Within r2SCAN+rVV10, atomic O adsorbed on α-cristobalite SiO2(101) with 2.4 OSiMe3 and 2.4 OH per nm² (adsorbate loading of 0.61 per nm²) (remark: distant slab atoms move, so it may depend on the cell's size; one of several forms of this termination; at best metastable, as a reacted form is lower in r2SCAN+rVV10; a bond of the surface opens) is found to have a d_min(O_ads-Si_surf) of 1.68 angstrom, a shortest O–O adsorbate–surface bond of 1.49 angstrom and a min. d(H···O), H-bond with surface O-H as the donor of 2.25 angstrom. Within r2SCAN+rVV10, SiMe3(OMe) adsorbed on bare NiSi(010), in the setting Pnma, whose b is the shortest axis (coverage 0.89 per nm², intact) (remark: the thin slab distorts; the surface is metastable, as it has a lower form) is found to have a d_min(O_ads-Si_surf) of 1.90 angstrom, a largest change in Si-O bond length on adsorption of 0.101 angstrom, a largest change in C-O bond length on adsorption of 0.051 angstrom and a largest change in Si-C bond length on adsorption of -0.018 angstrom. H2O adsorbed on bare CoSi2(111), ending in a Si-Co-Si trilayer (coverage 0.91 per nm², intact) was studied in r2SCAN+rVV10, where its d_min(O_ads-Si_surf) equals 1.99 angstrom and its largest change in O-H bond length on adsorption equals 0.016 angstrom.